Simulation summary

[r2SCAN] Mg2PtGe(10-11) surface [P63/mmc]: surface energy = 1.0 J/m²
[r2SCAN] Sc2AsS(10-10) surface [P63/mmc]: surface energy = 0.9 J/m²
[r2SCAN] Hf5Zn3(110) surface [P4/mmm]: surface energy = 2.0 J/m²
[r2SCAN] Pr2ScSi2(111) surface [P4/mbm]: surface energy = 1.3 J/m²
[RPBE] Pd7B3(11-21) surface [P63mc]: surface energy = 1.2 J/m²
[r2SCAN] Mn3Ni12Sb(100) surface [Im-3m]: surface energy = 2.2 J/m²
[r2SCAN] Ta2Ni7(310) surface [C2/m], spin-unpolarized: surface energy = 2.5 J/m²
[r2SCAN+U] Mg4Mn5Te3O18 [P-1], (01-1) surface (remark: may be polar): surface energy = 1.1 J/m²
[r2SCAN] Y3Pt2Zn3 [Cmcm], (001) surface: surface energy = 1.1 J/m²
[r2SCAN+rVV10] As3TeSe6(20-3) surface [P21/m] (remark: perhaps lowered by a distortion): surface energy = 0.3 J/m²
[r2SCAN] ordered Hg0.25Cd0.75Te(102) surface [I-42m]: surface energy = 0.2 J/m²
[r2SCAN] Ti5Al2C3 MAX phase(0001) surface: surface energy = 2.1 J/m²